Calculations on the (001) surface of BaTiN2 (P4/nmm, #129) with RPBE yield an energy of adsorption of H$_2$O (GGA-RPBE) of -0.37 eV.
With RPBE, we obtain for a (011) slab of Cu$_6$PtO$_8$ (#71) (remark: relaxed again to a volume 9% larger than its try's) an energy of adsorption of H$_2$O (GGA-RPBE) of -0.63 eV, an energy of adsorption of NH$_3$ (GGA-RPBE) of -0.89 eV and a RPBE adsorption energy difference (H$_2$O minus NH$_3$) of 0.26 eV.